r²SCAN run on Lu₄Pd₃ intermetallic (P3̄, No. 147) finished: density = 10.77 g/cm3, energy relative to competing phases = 92 meV/atom, cohesive energy = 4.96 eV atom⁻¹, density of states at the Fermi level = 0.71 per eV per atom
r2SCAN+rVV10 run on Ta7Mo2Bi (P4/nmm) finished: density = 14.91 g/cm3, energy relative to competing phases = -4 meV/atom, cohesive energy = 7.35 eV atom⁻¹, density of states at the Fermi level = 0.81 per eV per atom
r²SCAN run on LuOCl (P4/nmm, No. 129) finished: density = 7.67 g/cm3, energy relative to competing phases = 70 meV/atom, cohesive energy = 6.14 eV atom⁻¹
r2SCAN+rVV10 run on LiMgCl₃ (lithium magnesium chloride) (P3̄1m, No. 162) finished: density = 2.05 g/cm3, energy relative to competing phases = 80 meV/atom, cohesive energy = 3.58 eV atom⁻¹
r2SCAN+rVV10 run on TaVO₅ (tantalum vanadium oxide) (C2/c, No. 15) finished: density = 5.39 g/cm3, energy relative to competing phases = 16 meV/atom, cohesive energy = 6.75 eV atom⁻¹
r2SCAN+D4 run on 3R-MoS₂ (R3m, No. 160) finished: density = 4.89 g/cm3, energy relative to competing phases = -256 meV/atom; vs lab value: density 5.0098 g/cm³ (3R, single crystal)
GGA-PBE run on CsRh₂SbAs (I4mm, No. 107) finished: density = 6.69 g/cm3, energy relative to competing phases = -6 meV/atom, cohesive energy = 4.12 eV atom⁻¹, density of states at the Fermi level = 0.32 per eV per atom
r2SCAN+rVV10 run on Sr₂RuSi (strontium ruthenium silicide) (P4/nmm, No. 129) finished: density = 3.99 g/cm3, cohesive energy = 4.30 eV atom⁻¹, density of states at the Fermi level = 0.75 per eV per atom
r2SCAN+rVV10 run on MgSc₂S₄ thiospinel finished: density = 2.68 g/cm3, energy relative to competing phases = -6 meV/atom, cohesive energy = 5.29 eV atom⁻¹
r²SCAN run on BaAg₂ZrTe₄ (barium silver zirconium telluride) (I4̄2m, No. 121) finished: density = 5.71 g/cm3, energy relative to competing phases = 143 meV/atom, cohesive energy = 3.66 eV atom⁻¹
optB86b-vdW run on Zr₃I₂Cl (Cm, No. 8) finished: density = 5.72 g/cm3, energy relative to competing phases = 50 meV/atom, density of states at the Fermi level = 0.17 per eV per atom
GGA-PBE run on NaAlSi (sodium aluminum silicide) (P4/nmm, No. 129) finished: density = 2.06 g/cm3, energy relative to competing phases = -87 meV/atom, cohesive energy = 3.12 eV atom⁻¹, density of states at the Fermi level = 0.17 per eV per atom
r²SCAN run on Sr₂IrTaO₆ (strontium iridium tantalum oxide) (C2/m, No. 12) finished: density = 8.47 g/cm3, energy relative to competing phases = 11 meV/atom, cohesive energy = 6.25 eV atom⁻¹
BEEF-vdW run on NaScO2 (P63/mmc) finished: density = 3.41 g/cm3
r2SCAN+rVV10 run on LiSrVS₄ (lithium strontium vanadium sulfide) (I4̄, No. 82) finished: density = 2.81 g/cm3, energy relative to competing phases = 46 meV/atom, cohesive energy = 4.43 eV atom⁻¹
r2SCAN+rVV10 run on Eu₂AsSe (P4/mmm, No. 123) finished: density = 6.91 g/cm3, energy relative to competing phases = 4 meV/atom, cohesive energy = 4.53 eV atom⁻¹, density of states at the Fermi level = 1.35 per eV per atom